Computed values

Al$_3$RhTa$_2$ in #194, vanadium incorporated on the Ta sublattice, site fraction 1/12; DFT-r2SCAN; substitution energy E$_{sub}$ 0.7 eV
Mo$_3$S$_3$Se$_2$Te in #156, As incorporated on the Te sublattice (As$_{Te}$), site fraction 1/4; r2SCAN+D3(BJ); substitution energy E$_{sub}$ 0.2 eV
Hg$_3$CdSe$_3$Te in #160, Zn incorporated on the Hg sublattice (Zn$_{Hg}$), site fraction 1/12; BEEF-vdW (remark: doubtful: it includes the strain energy of another functional's geometry); substitution energy E$_{sub}$ -1.1 eV
InSc$_3$N$_4$ in #59, Sn incorporated on the Sc sublattice (Sn$_{Sc}$) (site 2 of 3), site fraction 1/12; r2SCAN+rVV10; substitution energy E$_{sub}$ 5.2 eV
tungstenite (tungsten disulphide) in #194, Y incorporated on the W sublattice (Y$_{W}$), site fraction 1/8; rVV10; substitution energy E$_{sub}$ 0.8 eV
MoWTa$_2$Se$_8$ in #156, I incorporated on the Se sublattice (I$_{Se}$) (site 1 of 8), site fraction 1/24; r2SCAN+SOC (remark: doubtful: it includes the strain energy of another functional's geometry); substitution energy E$_{sub}$ 0.5 eV
In2Ga2Al3Sb7 in P1, Si substituting for Sb (site 3 of 7), 1 in 14; DFT-PBEsol; substitution energy E$_{sub}$ 0.9 eV
AgAu$_4$Ba$_2$Si$_3$ in #21, As incorporated on the Si sublattice (As$_{Si}$) (5-fold site), site fraction 1/9; optPBE-vdW (remark: doubtful: it includes the strain energy of another functional's geometry); substitution energy E$_{sub}$ -0.5 eV